subsurface C_i in Ru(10-10), 1.4 C atoms/nm², most stable site up to 2.15 Å deep by BEEF-vdW on rescaled rev-vdW-DF2 geometries (remark: the same calculation in rev-vdW-DF2 missed its lab check on pure metals) => absorption energy (μ_C = E(CH4) − 2 E(H2), gas-phase references, exothermic negative) 2.24 eV, energy relative to adsorbed C 0.66 eV